Calculated properties

gaseous TeCl(NEt2) (name: chloro(diethylamido)tellurium) was studied in ωB97X-D3(BJ), where its interatomic distance d(Te-Cl) equals 2.368 Å, its interatomic distance d(Te-N) equals 1.957 Å and its chlorine–tellurium–nitrogen angle equals 102 degrees.